Simulation summary

CsKCd2Sb2 (P-3m1), (11-20) surface, 7.2 Å film | hybrid DFT (HSE06) | computed band gap: 1.06 eV
WAl3 (C2/m), neutral H interstitial, 32-atom cell, W-rich | DFT (PBEsol) | defect formation enthalpy ΔH$_{f}$: 0.31 eV
Ga2Al5N7 (C2/m) | PET-MAD-S 1.6+D3(BJ) (machine-learned potential) | bulk modulus: 259 GPa
Ta2WCo12 (I4/m) | PET-OMat-S (machine-learned potential) | ΔH$_{f}$: -0.05 eV atom⁻¹
rock-salt InSe (Fm-3m, no. 225), point defect $\mathrm{Li_{In}}$, 1 in 16 | hybrid DFT (HSE06) | DOS near E$_{F}$ (about ±0.4 eV): 0.352 states/eV per atom
tetragonal YSi$_{2}$, (110) slab, 13.8 Å film | rev-vdW-DF2 | work function: 4.12 eV [measured: YSi2 (phase not stated): work function = 3.48 eV (thermionic emission)]
cubic Al1 O1 Sc3 (Pm-3m, no. 221) | DFT (r2SCAN) | a: 4.371 Å
beta-MoGe$_{2}$ (I4/mmm, no. 139), vanadium substitutional on Mo, 1 in 9 | r2SCAN+rVV10 | DOS near E$_{F}$ (about ±0.4 eV): 0.257 states/eV per atom
In5 Nb2, slab cut parallel to the (100) plane, about 10 Å thick, with Ga for the outermost In | hybrid DFT (HSE06) | DOS near E$_{F}$ (about ±0.2 eV): 0.518 states/eV per atom
chalcopyrite CdGeAs$_{2}$, point defect $\mathrm{N_{As}}$, 1 in 16 | DFT (r2SCAN) | substitution energy: 1.23 eV
Hf2 S3 Se3 Ta1, vanadium substitutional on Ta in a sheet, 14.3% V | DFT (r2SCAN) (remark: doubtful) | work function: 5.06 eV
tetragonal Ge2 Si1 Sn1 (P-4m2, no. 115), point defect $\mathrm{Al_{Si}}$ (site 1 of 2), 1 in 8 | DFT (LDA) | substitution energy: 0.17 eV
Sn2HgBi2 (P-1), (001) surface, 11.5 Å film | DFT (r2SCAN) | surface energy σ: 0.40 J/m²
Cr2CuN (Pmmn) | DFT (r2SCAN) (remark: doubtful: it includes the strain energy of another functional's geometry) | ΔH$_{f}$: 0.01 eV atom⁻¹
monoclinic Al1 As6 Ga2 In3 (Pm, no. 6), point defect $\mathrm{Er_{Al}}$, 1 in 4 | PBE0 | computed widest DOS gap near the Fermi level E$_{F}$: 1.363 eV | computed energy gap between occupied and unoccupied states: 1.363 eV | net spin magnetization integrated over the cell: 3 Bohr magnetons | highest spin magnetic moment among all atomic sites: 2.977 Bohr magnetons
rhombohedral Lu1 S2 Tl1 (R-3m, no. 166), (11-20) slab, 7.7 Å film | GAM | electron affinity χ: 3.01 eV
tetragonal Ca2 Ga4 Si1 Zn3 (P-4m2, no. 115), neutral point defect $\mathrm{Ga_{Zn}}$ (4-fold site), 30-atom cell, from the pure elements | hybrid DFT (HSE06) (remark: doubtful: it includes the strain energy of another functional's geometry) | defect formation enthalpy ΔH$_{f}$: 0.10 eV
NbRhCoGa (I-4m2), neutral Co-on-Nb antisite, 32-atom cell, from the pure elements | MACE-MPA-0 (machine-learned potential) | defect formation enthalpy ΔH$_{f}$: 1.14 eV
monoclinic In3 N8 Sc2 Y3 (Cm, no. 8), neutral point defect $\mathrm{V_{N}}$ (site 8 of 8), 32-atom cell, from the pure elements | SCAN+rVV10 (remark: doubtful: it includes the strain energy of another functional's geometry) | defect formation enthalpy ΔH$_{f}$: 3.02 eV
BaNiCu2 (R-3m), (11-20) surface, 6.2 Å film | DFT (r2SCAN) | work function: 3.06 eV
tetragonal Ba1 Nb7 O9 (P4/mmm, no. 123), point defect $\mathrm{Bi_{Nb}}$ (site 3 of 3), 1 in 14 | hybrid DFT (HSE06) | substitution energy: 5.41 eV
rhombohedral As7 Ga4 In3 (R3, no. 146), neutral point defect $\mathrm{V_{In}}$, 28-atom cell | hybrid DFT (HSE06) | computed widest DOS gap near the Fermi level E$_{F}$: 0.801 eV | computed energy gap between occupied and unoccupied states: 0.000 eV
orthorhombic Cr1 Nb5 (Cmmm, no. 65) | DFT (LDA) | DOS near E$_{F}$ (about ±0.4 eV): 1.270 states/eV per atom
tetragonal Au8 Sb1 (I4/mmm, no. 139), (100) slab, 8.9 Å film | r2SCAN+SOC | work function: 4.96 eV